DFT results

compound  symmetry  functional  remark  bulk modulus [GPa]
ScIn2AlN4  Cmmm, No. 65  DFT-LDA  -  216
NaInS2  P-3m1, No. 164  PET-MAD-S 1.6 (machine-learned potential)  -  51
V2Ni  Fmmm, No. 69  MEAM (force field)  doubtful: it relaxed to a cell whose proportions differ from the given one's by over 8%  177
Cu2In3  P-3m1, No. 164  BEEF-vdW  -  49
SnGe2SSeTe  Cm, No. 8  MACE-MPA-0 (machine-learned potential)  -  20
Sr2MgBN3  P4/mmm, No. 123  GGA-PBEsol  -  79
Y2SiS  I41/amd, No. 141  GGA-PBEsol  -  82
CsInI2  C2/c, No. 15  PET-OMat-S (machine-learned potential)  -  6
SrNi2Si2  I4/mmm  PET-OMat-S (machine-learned potential)  -  82
Mg2ZnCdSe4  I-4, No. 82  GGA-PBEsol  -  52
Na2CaMgAs2  P-4m2, No. 115  GGA-PBEsol  -  29
BaMgTe2  R3m  PET-MAD-S 1.6 (machine-learned potential)  -  41